Within r²SCAN, an O atom (bonded to 3 In; 2.88 Å from the defect) at interstitial H (charge -1; as H on metal; nearest metals In at 1.8 Å, In at 2.3 Å, Ga at 3.2 Å, Zn at 3.5 Å and Ga at 3.5 Å) in InGaZnO<sub>4</sub> (amorphous, low density, 5.53 g/cm³) (remark: such values missed their lab check; a learned potential made the glass; usually not the lowest form at this charge) is found to have an oxygen-17 quadrupolar coupling C_Q of 5.27 MHz and a quadrupolar asymmetry of 0.13. Cleavage on the (111) plane of SiC in F-43m (cut between atomic planes 1.89 Å apart, with Si outermost on one side and C on the other) was studied in r²SCAN (remark: not checked against measurements), where its critical cleavage stress σ<sub>c</sub> for rigid separation equals 57.8 GPa and its separation δ at maximum traction equals 0.51 Å.